Computed values

HSE06 ΔSCF on r2SCAN+rVV10 geometries run on (101) face of alpha-cristobalite SiO2 with 2.4 O-bound trimethylsilyl groups and 2.4 OH groups per square nanometre, C atom (bonded to 2 H, C and Al; C-C 1.53 Å, C-Al 1.98 Å) of intact adsorbed AlEt3, coverage 0.61 per nm² (remark: its lab check passed, but had no case like this; one of several forms of this termination) finished: BE(C 1s) relative to E_vac of the surface prior to adsorption (single-line experimental calibration) = 287.91 eV